Formula; Case; Theory; Shortest Ru-Al distance (adsorbate Ru, surface Al) [Å]; Shortest Ru_ads–Ru_surf distance [Å]; Shortest C-Ru distance (adsorbate C, surface Ru) [Å]; Shortest H-Ru distance (adsorbate H, surface Ru) [Å]; Shortest N-Ru distance (adsorbate N, surface Ru) [Å]; Shortest C-Al distance (adsorbate C, surface Al) [Å]
Ru(CH3NC(CH3)NCH2)(Me-amd)(CO)2 adsorbed on Al/Ru-terminated RuAl(110); Me-amd: N,N'-dimethylacetamidinate; rev-vdW-DF2; 2.44; 2.75; 2.06; 1.96; 2.02; 2.17